Calculated properties

formula, system, method, remark, result
bare RuO2(110), "ordered monolayer of the thiol C18H38S (R-SH → RS* + H*, R = octadecyl, H* on a surface anion), 2.55 molecules per nm², 1 per cell", rev-vdW-DF2, "this kind of calculation missed its lab check; r2SCAN+rVV10's magnetism here may be an artefact; such changes were mostly too negative; without spin, though the layer may be magnetic", ΔWF upon coating -0.74 eV
Si(111) surface whose outermost atoms are each bonded to one terminal H, "ordered monolayer of the alkene C9H10 (Si-H* + R-CH=CH2 → Si-CH2CH2R*, R = benzyl), Γ = 3.13 molecules nm⁻², 2/cell", BEEF-vdW on rev-vdW-DF2 geometries, this kind of calculation missed its lab check; such changes were mostly too negative, "work function change upon coating (vacuum level shift, no band bending) -0.45 eV"
pristine (-111) facet of monoclinic-phase ZrO2, "ordered monolayer of the thiol C7H8S (R-SH → RS* + H*, R = benzyl, H* on a surface anion), Γ = 4.51 molecules nm⁻², 2/cell", r2SCAN+rVV10 on rev-vdW-DF2 geometries, "this kind of calculation missed its lab check; such changes were mostly too negative; protons moved, so the layer isn't quite the equation's product", "work function change upon coating (vacuum level shift, no band bending) -1.25 eV"
unmodified rhodium (111), "ordered monolayer of the phosphonic acid C6H7O3P (R-PO(OH)2 → RPO3* + H2, R = phenyl), Γ = 4.02 molecules nm⁻², 2/cell", optB88-vdW on rev-vdW-DF2 geometries, this kind of calculation missed its lab check; such changes were mostly too negative; noisy by about 0.05 eV, ΔWF upon coating -1.15 eV
bare rutile GeO2(110), "ordered monolayer of the amine C18H39N (R-NH2 → RNH2*, R = octadecyl), 3.74 molecules per nm², 2 per cell", rev-vdW-DF2, this kind of calculation missed its lab check; sensitive to the slab's thickness; such changes were mostly too negative, "work function change upon coating (vacuum level shift, no band bending) -3.24 eV"
bare AlN(10-10) surface, "ordered monolayer of the sulfonic acid C8H18O3S (R-SO3H → RSO3* + H*, R = octyl, H* on a surface anion), Γ = 3.24 molecules nm⁻², 1/cell", optB88-vdW on rev-vdW-DF2 geometries, this kind of calculation missed its lab check; such changes were mostly too negative, "work function change upon coating (vacuum level shift, no band bending) -0.75 eV"
unmodified silver (111), "ordered monolayer of the carboxylic acid C12H24O3 (R-COOH → RCOO* + ½ H2, R = 11-hydroxyundecyl), Γ = 4.63 molecules nm⁻², 1/cell", optB88-vdW on rev-vdW-DF2 geometries, this kind of calculation missed its lab check; such changes were mostly too negative; noisy by about 0.05 eV, ΔWF upon coating 0.06 eV
unmodified tantalum (110), "ordered monolayer of the thiol C11H24OS (R-SH → RS* + ½ H2, R = 11-hydroxyundecyl), Γ = 5.21 molecules nm⁻², 2/cell", r2SCAN+rVV10 on rev-vdW-DF2 geometries, this kind of calculation missed its lab check; such changes were mostly too negative, ΔWF upon coating -2.14 eV
unmodified nickel (111), "ordered monolayer of the sulfonic acid C6H6O3S (R-SO3H → RSO3* + ½ H2, R = phenyl), Γ = 3.21 molecules nm⁻², 1/cell", BEEF-vdW on rev-vdW-DF2 geometries, this kind of calculation missed its lab check; such changes were mostly too negative, ΔWF upon coating -0.50 eV
pristine (001) facet of monoclinic-phase WO3, "ordered monolayer of the carboxylic acid C8H8O2 (R-COOH → RCOO* + H*, R = benzyl, H* on a surface anion), Γ = 1.84 molecules nm⁻², 1/cell", r2SCAN+rVV10 on rev-vdW-DF2 geometries, "this kind of calculation missed its lab check; such changes were mostly too negative; protons moved, so the layer isn't quite the equation's product", "work function change upon coating (vacuum level shift, no band bending) -1.29 eV"
clean rutile TiO2 (110) surface, "ordered monolayer of the carboxylic acid C8H8O2 (R-COOH → RCOO* + H*, R = benzyl, H* on a surface anion), Γ = 2.61 molecules nm⁻², 1/cell", BEEF-vdW on rev-vdW-DF2 geometries, this kind of calculation missed its lab check; sensitive to the slab's thickness; such changes were mostly too negative, "work function change upon coating (vacuum level shift, no band bending) -1.67 eV"
unmodified iridium (111), "ordered monolayer of the carboxylic acid C8H8O2 (R-COOH → RCOO* + ½ H2, R = benzyl), Γ = 4.49 molecules nm⁻², 2/cell", r2SCAN+rVV10 on rev-vdW-DF2 geometries, this kind of calculation missed its lab check; such changes were mostly too negative, ΔWF upon coating -1.93 eV
bare GaN(10-10), "ordered monolayer of the phosphonic acid C10H6F17O3P (R-PO(OH)2 → RPO3H* + H*, R = 1H,1H,2H,2H-perfluorodecyl, H* on a surface anion), 2.43 molecules per nm², 2 per cell", r2SCAN+rVV10 on rev-vdW-DF2 geometries, "this kind of calculation missed its lab check; such changes were mostly too negative; protons moved, so the layer isn't quite the equation's product", "work function change upon coating (vacuum level shift, no band bending) 1.39 eV"
bare Pt(111), "ordered monolayer of the phosphonic acid C6H7O3P (R-PO(OH)2 → RPO3* + H2, R = phenyl), 4.28 molecules per nm², 2 per cell", BEEF-vdW on rev-vdW-DF2 geometries, this kind of calculation missed its lab check; such changes were mostly too negative, ΔWF upon coating -1.59 eV
(0001) surface of β-Si3N4 with OH and NH coverages of 6.0 and 6.0 nm⁻², "ordered monolayer of the aminosilane C10H12F5NSi (O-H* + R-SiMe2(NMe2) → O-SiMe2R* + HNMe2, R = pentafluorophenyl), Γ = 2 molecules nm⁻², 1/cell", optB88-vdW on rev-vdW-DF2 geometries, this kind of calculation missed its lab check; such changes were mostly too negative, "work function change upon coating (vacuum level shift, no band bending) -0.53 eV"
"bare tetragonal W2N(001), of the β-Mo2N type", "ordered monolayer of the amine C6H7N (R-NH2 → RNH2*, R = phenyl), Γ = 3.64 molecules nm⁻², 2/cell", r2SCAN+rVV10 on rev-vdW-DF2 geometries, "this kind of calculation missed its lab check; such changes were mostly too negative; a ring has leant over, and binds through its carbons", ΔWF upon coating -1.94 eV
α-quartz SiO2(10-10) with 7.6 vicinal silanols per nm², "ordered monolayer of the aminosilane C22H49NSi (O-H* + R-SiMe2(NMe2) → O-SiMe2R* + HNMe2, R = octadecyl), Γ = 2.55 molecules nm⁻², 2/cell", optB88-vdW on rev-vdW-DF2 geometries, this kind of calculation missed its lab check; such changes were mostly too negative, "work function change upon coating (vacuum level shift, no band bending) -1.18 eV"
bare TiN(100), "ordered monolayer of the alcohol C8H18O (R-OH → RO* + ½ H2, R = octyl), 3.74 molecules per nm², 1 per cell", r2SCAN+rVV10 on rev-vdW-DF2 geometries, this kind of calculation missed its lab check; such changes were mostly too negative, ΔWF upon coating 0.19 eV
unmodified gold (111), "ordered monolayer of the carboxylic acid C3H6O2 (R-COOH → RCOO* + ½ H2, R = ethyl), Γ = 4.58 molecules nm⁻², 1/cell", BEEF-vdW on rev-vdW-DF2 geometries, this kind of calculation missed its lab check; such changes were mostly too negative; without the herringbone reconstruction, ΔWF upon coating -0.63 eV
"bare tetragonal SrTiO3(001), TiO2-ended", "ordered monolayer of the phosphonic acid C4H11O3P (R-PO(OH)2 → RPO3H* + H*, R = butyl, H* on a surface anion), Γ = 2.2 molecules nm⁻², 2/cell", r2SCAN+rVV10 on rev-vdW-DF2 geometries, this kind of calculation missed its lab check; such changes were mostly too negative, "work function change upon coating (vacuum level shift, no band bending) -0.61 eV"
unmodified ruthenium (10-10), "ordered monolayer of the phosphonic acid C12H27O3P (R-PO(OH)2 → RPO3H* + ½ H2, R = dodecyl), Γ = 4.36 molecules nm⁻², 1/cell", optB88-vdW on rev-vdW-DF2 geometries, this kind of calculation missed its lab check; such changes were mostly too negative; noisy by about 0.05 eV, ΔWF upon coating -1.51 eV
bare Pd(111), "ordered monolayer of the carboxylic acid C9H18O2 (R-COOH → RCOO* + ½ H2, R = octyl), 5.09 molecules per nm², 1 per cell", r2SCAN+rVV10 on rev-vdW-DF2 geometries, this kind of calculation missed its lab check; r2SCAN+rVV10's magnetism here may be an artefact; such changes were mostly too negative, ΔWF upon coating -1.28 eV